## O-covered Mo(110) (0.50 ML, threefold sites, 2×1), surface Mo atom (bonded to 2 O and 10 Mo, and to C of the adsorbate; 1.1 Å below the adsorbate-free surface's top heavy atom) beside reacted ZnEt2 (split into C2H5Zn (on Mo) and C2H5 (on Mo)), surface coverage 0.89 nm⁻²
PBEsol ΔSCF on r²SCAN+rVV10 geometries results
remark: its lab check passed, but had no case like this; other products may be lower
Mo 3d5/2 BE (vs. E_F, one-point calibration to experiment): 228.32 eV
molybdenum 3d5/2 core-electron binding energy shift (ΔCEBE) from the same level in the substrate: 0.43 eV